Cu4Zn4Al [I4/mmm], substitutional Hg impurity at the Zn site (Hg_Zn), 1 out of 12 by LDA (remark: doubtful: it includes the strain energy of another functional's geometry) -> ΔE_sub 0.41 eV
Pb3Sn3SSe5 [P3m1], substitutional In impurity at the Sn site (In_Sn) (site 2 of 3), 1 out of 12 by WC (remark: doubtful: it includes the strain energy of another functional's geometry) -> ΔE_sub 0.11 eV
Sr3FeN3 [P63/m], substitutional Ba impurity at the Sr site (Ba_Sr), 1 out of 12 by r2SCAN -> ΔE_sub 0.33 eV
ScCuHfS4 [Imma], P substituting for S (next to 1 Cu, 1 Hf and 2 Sc), 1 in 16 by PET-OMat-S (machine-learned potential) -> ΔE_sub 2.24 eV
Sc2Hf3N4 [P-3m1], substitutional W impurity at the Hf site (W_Hf) (3-fold site), 1 out of 12 by BEEF-vdW (remark: doubtful: it includes the strain energy of another functional's geometry) -> ΔE_sub 1.31 eV
TiPtTe4 [P-3m1], substitutional Sb impurity at the Pt site (Sb_Pt), 1 out of 4 by r2SCAN (remark: doubtful: it includes the strain energy of another functional's geometry) -> ΔE_sub 1.63 eV
D022 VAl3 [I4/mmm], substitutional Si impurity at the vanadium site (Si_V), 1 out of 9 by vdW-DF-cx (remark: doubtful: it includes the strain energy of another functional's geometry) -> ΔE_sub 2.96 eV
Cd2Hg2SeTe3 [Pmm2], substitutional Bi impurity at the Te site (Bi_Te) (site 1 of 2), 1 out of 12 by r2SCAN (remark: doubtful) -> ΔE_sub 1.63 eV
ordered Si0.5Ge0.5 [Pnnm], substitutional As impurity at the Ge site (As_Ge), 1 out of 16 by HSE06 (remark: doubtful: it includes the strain energy of another functional's geometry) -> ΔE_sub 0.78 eV
3R-CuAlO2, substitutional Ag impurity at the Cu site (Ag_Cu), 1 out of 16 by MS1 (remark: doubtful: it includes the strain energy of another functional's geometry) -> ΔE_sub 0.55 eV
BaTi2Nb2O6 [Cmmm], substitutional N impurity at the O site (N_O) (6-fold site), 1 out of 18 by SevenNet-l3i5+D3(BJ) (machine-learned potential) -> ΔE_sub 3.53 eV
grossite CaAl4O7, substitutional Ge impurity at the O site (Ge_O) (site 1 of 4), 1 out of 28 by HSE06 -> ΔE_sub 9.32 eV